Crystal	Symmetry	System	Functional	Result
Cd2Mn2SeTe3	P3m1, trigonal	-	DFT-PBE	lattice parameter a 4.156 Å; c 13.67 Å; calculated density 6.465 g/cm³; ⟨d_NN⟩ 2.892 Å; minimum first-shell distance around Mn 2.783 Å; first-shell Mn bond distance (max.) 3.515 Å
tin magnesium oxide Sn3MgO4	-	sheet, biaxially strained in plane by -0.75%	DFT-PBEsol	calculated minimum direct energy gap 2.733 eV
cesium cobalt niobium oxide CsCoNb2O7	Pmc21, orthorhombic	-	PBE+U	E_f -2.45 eV atom⁻¹
ordered SnS1.5Se0.5	P3m1, trigonal	+2% biaxial strain parallel to (0001), zero out-of-plane strain	PBE+D3(BJ)	hole effective mass (harmonic mean over directions) 0.611 m_0; energy relative to the unstrained structure 8.162 meV per atom; mean biaxial stress (tension positive) 2.742 GPa
cadmium mercury beryllium selenide CdHgBe2Se4	P3m1, trigonal	-	HSE06+D3(BJ)	calculated electronic band gap 1.50 eV
Zr2N2ClBr	Pmm2, orthorhombic	(001) plane strained biaxially by -0.8%	PBE+D3(BJ)	min. optical phonon freq. at Γ (imag. as negative) 54.14 1/cm; average high-frequency dielectric constant 5.595
ordered Ge0.5Sn0.5O2	P21, monoclinic	-	DFT-PBE	mean atomic volume 17.0 Å3/atom
YVO3	Imma	+2% uniaxial strain along [010]	DFT-PBE	net spin moment 0.40 μ_B/atom